First-principles data

At the DFT (PBEsol) level, a (100) film of CaScSe2 (about 8 Å thick ({110} on the underlying cubic axes), with Sr for the outermost Ca) shows a mean nearest-neighbour distance of 2.713 angstrom, a geometric thickness (center to center of the outermost atoms) of 6.332 angstrom and a nearest-neighbour separation between a substitutional atom and the host film of 2.883 angstrom.
At the SevenNet-0 (machine-learned potential) level, Y3SbO6 (space group R-3) shows a formation energy from the elements of -2.91 eV/atom.
According to hybrid DFT (HSE06), the CoFeNiPt(11-20) surface (space group R3m, no. 160) (5.2 Å thick layer) (remark: doubtful: it includes the strain energy of another functional's geometry) has a γ_surf of 1.86 J/m².
At the DFT (r2SCAN) level, the neutral Na vacancy in B1 HNa (54-atom supercell) shows a total magnetic moment per cell of 1 μB and a largest on-site spin moment of 0.035 μB.
At the r²SCAN+rVV10 level, Pb substituting for Al (site 3 of 5) in Ga2Al5Sb7 (space group R3m) (6.67% Pb) (remark: doubtful) shows a total magnetic moment per cell of 0.250 μB and a largest on-site spin moment of 0.025 μB.
According to hybrid DFT (HSE06), the CGa2Mn2Sc2(100) surface (space group C2/m, no. 12) (4.3 Å thick layer) has a net magnetization of 1.12 μB/atom.
According to N12-SX, the HgSe2Zn(110) surface (space group I-42d, no. 122) (4.2 Å thick layer) has a conduction band minimum below the vacuum level of 3.43 eV.
At the hybrid DFT (HSE06) level, a Sn atom occupying a Sb lattice site (site 2 of 4) in Al2In3PSb4 (space group R3m, no. 160) (site fraction 1/16) (remark: doubtful) shows a total magnetic moment per cell of 0.000 μB and a largest on-site spin moment of 0.000 μB.
According to PBEsol+DMFT, a Ni atom occupying an Ir lattice site (next to 2 In and 10 Ir) in InIr8 (space group I4/mmm, no. 139) (site fraction 1/24) has a maximum dynamically screened moment of a d shell in the paramagnetic state of 0.148 μB and a maximum short-time (τ = 0) d-shell moment of 1.043 μB.
According to hybrid DFT (HSE06), Ag3F12Sb (space group P-1, no. 2) has a theoretical largest gap near E_F of 1.687 eV and a theoretical energy gap between occupied and unoccupied states of 0.080 eV.
At the SCAN level, C3Mg2 (space group P2_1/c, no. 14) shows a theoretical largest gap near E_F of 2.004 eV and a theoretical energy gap between occupied and unoccupied states of 2.004 eV.
According to DFT (r2SCAN), PbSrTe2 (space group P-31m, no. 162) has a polycrystalline shear modulus in the Voigt-Reuss-Hill approximation of 19.65 GPa, a VRH Young's modulus of 50.22 GPa, a mixing energy relative to SrTe and PbTe in the P63/mmc structure of 1.037 meV per atom, an isotropic Poisson ratio (VRH) of 0.278, a polycrystalline longitudinal sound velocity of 3.212 km/s and a polycrystalline transverse sound velocity of 1.783 km/s.
At the r²SCAN+SOC level, the CaLaS2(110) surface (space group P4/mmm, no. 123) (11.5 Å thick layer) shows a γ_surf of 0.61 J/m².
According to DFT (PBEsol), the C2NZr6(101) surface (space group P4_2/mnm, no. 136) (9.5 Å thick layer) has a WF of 3.25 eV.
At the hybrid DFT (HSE06) level, a (010) film of MgCd4Se5 (about 9 Å thick ({110} on the underlying cubic axes), with S for the outermost Se) shows a conduction band minimum below the vacuum level of 3.91 eV.
At the DFT (LDA) level, the CaLaPTe(11-20) surface (space group R3m, no. 160) (15.1 Å thick layer) (remark: doubtful: it includes the strain energy of another functional's geometry) shows a γ_surf of 1.04 J/m².
At the SevenNet-l3i5 (machine-learned potential) level, NbO4Ru (space group I4_1md, no. 109) (remark: without LO-TO splitting) shows an ω_max(Γ) of 742 cm⁻¹.
At the DFT (LDA) level, FeMn3Si4 (space group R3, no. 146) shows a density of states within about 0.4 eV of the Fermi energy of 0.957 states/eV per atom, a spin polarization ratio near the Fermi energy of -8.84 % and a largest on-site spin moment of 0.439 μB.
According to DFT (r2SCAN), a (101)-oriented film of AlCu4Sc5 (t_film ≈ 13 Å, surface ∥ parent {510}_cubic, outermost Cu → Au) (remark: doubtful) has a WF of 3.72 eV.
According to hybrid DFT (HSE06), OSe8Te3 (space group C2, no. 5) (remark: doubtful) has an optical absorption threshold at 10 per micron of 1.441 eV.
According to r²SCAN+SOC, a Ga atom occupying a Pt lattice site (next to 3 Se and 3 Te) in Pt5Se6Te4 (space group P-3m1, no. 164) (site fraction 1/20) (remark: doubtful: it includes the strain energy of another functional's geometry) has an energy of substitution of -0.08 eV.
At the DFT (LDA) level, a two-dimensional crystal of Se2Te (space group C2/m, no. 12) (4 layers thick) shows a CBM effective mass of 0.19 m₀.
At the DFT (r2SCAN) level, the Fe5Pt(11-20) surface (space group R-3m, no. 166) (3.9 Å thick layer) (remark: not the ground state) shows a net magnetization of 2.66 μB/atom.
At the GFN1-xTB (tight binding) level, MoSSe3W (space group Pmm2, no. 25) (remark: doubtful: it relaxed to a cell whose proportions differ from the given one's by over 8%) shows a theoretical largest gap near E_F of 1.282 eV and a theoretical energy gap between occupied and unoccupied states of 1.282 eV.